an extra Sr atom in organosilicate glass (SiCOH) with two methyl groups to three Si, charge +1, Fermi level at mid-gap, mean over cells' lowest sites
functional: DD-PBE0 on r2SCAN geometries
remark: not checked against measurements; the glass is a bond-switching model
insertion energy relative to an isolated Sr atom: -2.19 eV

SiN:H (amorphous, H content 20 at.%, model Si₄₄N₆₂H₂₆), one H2O molecule, site of lowest insertion energy in one supercell, nearest atom of the unperturbed glass 2.05 Å from its center, tightest contact H–N 1.86 Å
functional: r2SCAN+rVV10
remark: not checked against measurements; the glass is a bond-switching model; for the intact gas, which may also react with the glass
gas insertion energy E_ins (w.r.t. the free gas, negative for binding): -0.82 eV
vibrational zero-point contribution to the solution energy E_sol: 0.11 eV

interstitial Al in fluorinated silica glass (SiOF) containing 7% F, in the 0 charge state, mean over the most stable site of each cell
functional: DD-PBE0 on r2SCAN geometries
remark: not checked against measurements; the glass is a bond-switching model
insertion energy relative to an isolated Al atom: -1.11 eV

titanium (Ti) (space group P6₃/mmc, #194), W on a lattice site (W_Ti)
functional: r2SCAN
remark: not checked against measurements
solution energy of W relative to bulk W: 0.82 eV

nickel monoaluminide (NiAl) (space group Pm3̄m, #221), P interstitial defect (Pᵢ), most stable position, P coordination: 4 Ni + 4 Al, P precursor: PH₃, by-product: H₂
functional: r2SCAN
remark: not checked against measurements
energy of solution ΔE_sol (ZPE not included): 4.31 eV
ZPE-corrected solution energy: 4.14 eV

molybdenum monocarbide (MoC) (space group P6̄m2, #187), Al at the C position (Al_C), element-rich limits at μ_i = μ_i(pure element) or where a vacancy formation energy reaches zero, other compounds neglected
functional: PBEsol on r2SCAN geometries
remark: not checked against measurements
Al impurity formation energy in the Mo-rich limit, referenced to bulk Al: 4.99 eV
Al impurity formation energy in the C-rich limit, referenced to bulk Al: 5.44 eV

Ti2CN (space group I41/amd), interstitial Cu, an ordered alloy
functional: RPBE on r2SCAN geometries
remark: not checked against measurements
solution energy of Cu relative to bulk Cu: 6.47 eV

dipalladium silicide (Pd₂Si) (space group P6̄2m, #189), F bound to the Si vacancy, the lowest of the inequivalent Si sites, F next to 1 Si, host Si displaced off the lattice sites, including the vacancy's formation, F taken from HF with release of H2, removed Si referred to the pure element
functional: r2SCAN+rVV10 on rescaled r2SCAN geometries
remark: not checked against measurements
energy of solution ΔE_sol (ZPE not included): 3.29 eV
solution energy E_sol with r²SCAN ZPE: 3.22 eV